Al0.9375Ga0.0625As/Si0.03125Ge0.96875 on GaAs(110) was studied in HSE06 + SOC (remark: this method failed a lab check: barrier for electrons), where its conduction band offset (Si0.03125Ge0.96875 relative to Al0.9375Ga0.0625As) equals -0.050 eV.
Within HSE06, Sn substituting for Si at the NiSi(212)/Si(001) interface (areal density 1.69 × 10¹⁴ cm⁻²) (remark: an idealized interface; the same calculation in r2SCAN failed its lab check) is found to have a ΦBn of 0.69 eV and a SBH for holes of 0.46 eV.
Within HSE06 + SOC, the interface of Al0.3125Ga0.6875As with In0.125Al0.625Ga0.25P, pseudomorphic on In0.3125Ga0.6875P(001) is found to have a conduction band offset (In0.125Al0.625Ga0.25P relative to Al0.3125Ga0.6875As) of -0.395 eV, a valence band offset (Al0.3125Ga0.6875As relative to In0.125Al0.625Ga0.25P) of 0.684 eV, a calculated bandgap of Al0.3125Ga0.6875As of 1.784 eV and a calculated bandgap of In0.125Al0.625Ga0.25P of 2.073 eV.
Within r2SCAN+rVV10 with HSE06 band edges, Pb-terminated PbTiO3(100) with an Ag(001) overlayer is found to have an n-type barrier height of 1.35 eV.
GaN with an a-Al0.9In0.1O1.5 overlayer was studied in dielectric-dependent PBE0 (remark: a learned potential made the glass), where its calculated dielectric film band gap (Eg) equals 6.052 eV.
the Zr3Fe/ZnO(000-1) interface was studied in r²SCAN, where its interfacial energy equals -4.69 J/m².
the interface of GaAs0.625Sb0.375 with InAs0.4375P0.5625, pseudomorphic on InP(001) was studied in HSE06 + SOC, where its conduction band offset (InAs0.4375P0.5625 relative to GaAs0.625Sb0.375) equals -0.246 eV, its valence band offset (GaAs0.625Sb0.375 relative to InAs0.4375P0.5625) equals 0.506 eV, its calculated bandgap of GaAs0.625Sb0.375 equals 0.637 eV and its calculated bandgap of InAs0.4375P0.5625 equals 0.896 eV.
Pm-3m Ti3AlN(111) on C2/c CaGa4O7(110) was studied in r2SCAN+rVV10 with HSE06 band edges (remark: this method failed a lab check: a barrier's change between two metals on one substrate), where its n-type barrier height equals 0.32 eV and its p-type barrier height equals 4.16 eV.